According to ωB97X-D3(BJ), the gas-phase protolysis TaI5 + PH3 → Ta(PH2)I4 + HI has a bond length r(Ta–I) (reactant 1, reacting bond) of 2.61 Å, a Mayer's bond order for the reacting tantalum-iodine bond in the first-listed reactant of 1.26, a Hirshfeld partial charge on the Ta atom of the first reactant of 0.34 e, a H–P bond length (reacting bond, second reactant) of 1.42 Å and a Mayer bond order (MBO) of the reactive H–P bond in the second reactant of 0.98.